DFT results

| Formula | Symmetry | System | Theory | Remark | Result |
|---|---|---|---|---|---|
| (100) Mo4Re surface | C2/m | 19.1 Å slab | PBE | doubtful: it includes the strain energy of another functional's geometry | specific surface energy 3.0 J/m^2 |
| CaMg2 | - | (10-10) surface slab, ca. 11 Å thick, outermost calcium exchanged for strontium | PBE | - | work function φ 2.9 eV |